Calculated properties

Formula; Space group; System; Functional; Remark; ΔE_sub [eV]
Li2ZnSnSe4; Pc, monoclinic; point defect Ag_{Li} (site 1 of 2), 1 in 8; DFT-r2SCAN; -; 2.04
La3CuGeS7; P6_3, hexagonal; point defect P_{S} (site 2 of 3), 1 in 14; DFT (LDA); doubtful: it includes the strain energy of another functional's geometry; 2.93
minium (red lead); -; point defect Cr_{Pb} (6-fold site), 1 in 12; DFT (LDA); doubtful: it includes the strain energy of another functional's geometry; -2.04
SrSnGeO5; C2/c; Si substituting for Sn, 1 in 4; DFT-HSE06; -; -2.34
perovskite lanthanum lutetium oxide; -; point defect Ba_{La}, 1 in 8; DFT-PBEsol; -; 3.55
CoBiAsO5; P-1; Sb substituting for Bi, 1 in 4; DFT-PBEsol; -; -0.08
Nb2W2S5Se3; Pm, monoclinic; point defect Sb_{Se} (site 1 of 3), 1 in 6; r2SCAN+D3(BJ)-ATM; -; 2.16
delafossite copper indium oxide; R-3m, rhombohedral; point defect Y_{In}, 1 in 7; DFT-r2SCAN; -; -4.80
LiNbO3-type magnesium titanate; R3c, rhombohedral; point defect W_{Mg}, 1 in 8; DFT-PBEsol; -; 4.68
Mg2CdZn3S6; Cm, monoclinic; point defect Cl_{S} (next to 2 Cd and 2 Zn), 1 in 12; PET-OMat-S+D3(BJ) (machine-learned potential); -; 0.73
MnFe2Pd2Ni7; P-4m2, tetragonal; point defect Au_{Pd}, 1 in 8; r2SCAN+rVV10; doubtful: it includes the strain energy of another functional's geometry; 0.36
AgCu2O4; C2/c, monoclinic; point defect Zn_{Cu}, 1 in 8; DFT-r2SCAN; -; -0.66
tungsten digermanide (WGe2); I4/mmm, tetragonal; point defect Si_{Ge}, 1 in 18; DFT-HSE06; -; -0.52
niobium oxyphosphate (NbPO5); P4/nmm, tetragonal; point defect Ta_{Nb}, 1 in 4; revTPSS; doubtful: it includes the strain energy of another functional's geometry; -0.43
GeBi2Te4; R-3m, rhombohedral; point defect Si_{Bi}, 1 in 8; DFT-HSE06; doubtful: it includes the strain energy of another functional's geometry; 1.40
Hf3C2Si; P6_3/mmc, hexagonal; point defect Nb_{Hf} (3-fold site), 1 in 18; DFT-r2SCAN; -; 0.64
YbAu2; I4/mmm, tetragonal; point defect Hf_{Yb}, 1 in 9; MACE-MPA-0 (machine-learned potential); -; 1.08
KGa3; F222, orthorhombic; point defect Si_{Ga} (5-fold site), 1 in 18; DFT-PBEsol; -; 0.59
Ag2CuSnS4; I-4; Al substituting for Sn, 1 in 4; DFT-r2SCAN; -; -1.27
D03-ordered triiron aluminide; -; vanadium-for-Fe substitution (next to 4 Al and 4 Fe), 1 in 24; MACE-MPA-0 (machine-learned potential); -; 0.30
V2W3N5; P-6m2, hexagonal; point defect Ti_{V}, 1 in 8; PET-MAD-S 1.6 (machine-learned potential); -; -1.27
In3Ga3P2As4; P1; S substituting for As (site 3 of 4), 1 in 8; PET-OMat-S (machine-learned potential); -; -0.38
Ti2MoGe2Si4; C222; Sn substituting for Ge, 1 in 8; BEEF-vdW; doubtful: it includes the strain energy of another functional's geometry; 1.11
CaZn2Si2; I4/mmm, tetragonal; point defect As_{Si}, 1 in 10; PET-OMat-S (machine-learned potential); -; -0.05
hexagonal hafnium diboride; -; point defect Fe_{Hf}, 1 in 8; SCAN; doubtful: it includes the strain energy of another functional's geometry; 4.86
Ag2IrF6; P-31m, trigonal; point defect Hg_{Ag}, 1 in 6; DFT-PBEsol; doubtful: it relaxed to a cell whose proportions differ from the given one's by over 8%; -0.08
La2Zn3Al6; P31m; Lu substituting for La, 1 in 6; DFT-HSE06; -; 0.85
Ti7Nb3Ga3Sb3; P-62m; Pb substituting for Sb, 1 in 6; PET-OMAD-S (machine-learned potential); -; 1.24
Mg2Cd4Se5Te; P1; As substituting for Se (site 5 of 5), 1 in 20; MACE-MPA-0 (machine-learned potential); -; 1.38
NbIr3; Pm-3m; Cd substituting for Ir, 1 in 24; optPBE-vdW; -; 2.11
NbRh; Pmma, orthorhombic; point defect Cu_{Rh} (site 1 of 2), 1 in 12; DFT (LDA); doubtful: it includes the strain energy of another functional's geometry; 1.05
hexagonal YGaO3; P6_3cm, hexagonal; point defect Ta_{Ga}, 1 in 6; DFT-PBEsol; -; -0.65